Compound  System  Theory  Remark  Shortest adsorbate–surface N–Hf distance [Å]  Largest change in C-N bond length on adsorption [Å]
pyridine adsorbed on bare monoclinic HfO2(001)  intact molecule, surface coverage 0.95 nm^-2  r²SCAN+rVV10  the surface is metastable, as it has a lower form; a bond of the surface opens  2.28  0.012